crystal & symmetry & system & theory & result \\
\hline
orthorhombic NiPtFe₂ & Pmmm & (001) in-plane biaxial strain of +3% & DFT-LDA & mean atomic volume 12.3 Å3/atom \\
rhombohedral VLi₈O₆ & R3̄ & - & DFT-LDA & largest single-site spin moment (m_max) 0.887 μB \\
tetragonal Na₂KSbCl₆ & P4/m & - & GGA-PBE & E_form -1.37 eV/atom \\
monoclinic Pb₂STe & C2/m & -1.5% [001] uniaxial strain & PET-OMat-S (machine-learned potential) & energy relative to the unstrained structure 0.916 meV/atom; tension-positive uniaxial stress -0.627 GPa \\
rhombohedral Bi₂Te₃ & R3̄m & (0001) in-plane biaxial strain of +0.5% & PBE+D3(BJ) & energy relative to the unstrained structure 0.243 meV/atom; mean in-plane stress σ_∥ (positive = tensile) 0.276 GPa \\
orthorhombic NbTaCu₂S₆ & Pmc2₁ & +0.8% [010] uniaxial strain & GGA-PBE & energy relative to the unstrained structure 0.150 meV/atom; tension-positive uniaxial stress 0.351 GPa \\
Sn2GeSi & R3m & - & PET-OMAD-S (machine-learned potential) & frequency of the lowest Γ-point optical mode (negative values denote imaginary frequencies) 40.55 cm-1 \\
tetragonal PtW₂Ge₅ & P4/mmm & - & PET-OMat-S (machine-learned potential) & E_form 0.45 eV/atom \\